{"formula": "Li2CaCeCl8", "sg": "P-1, #2", "xc": "r²SCAN+rVV10", "effective mass of holes at 15° to the b-axis [m_e]": 3.3, "effective mass of holes at 15° to the bc-plane normal [m_e]": 12}
{"formula": "Sc5SnGe2", "sg": "I4/mcm, #140", "xc": "DFT (r2SCAN)", "interstitial electron count per f.u.": 0.26}
{"formula": "CrCoAs2", "sg": "P-3m1", "xc": "DFT (r2SCAN)", "Re(ε) at 633 nm": 4.5, "imaginary dielectric function ε_2(633 nm)": 15}
{"formula": "NaN3", "sg": "R-3m", "xc": "r²SCAN shifted to the HSE06 gap", "long-wavelength limit of the optical refractive index n_∞": 1.71, "ε_∞": 2.91, "refractive index at a wavelength of 589 nm": 1.74, "double refraction at long wavelengths": 0.841, "birefringence Δn at 589 nm": 0.912, "absorption threshold for vertical transitions at α = 1 μm⁻¹ [eV]": 6.06, "experimental value": "refractive index = 1.52 (along c), electronic permittivity = 2.2, size of the birefringence = 0.36 (at 589 nm)"}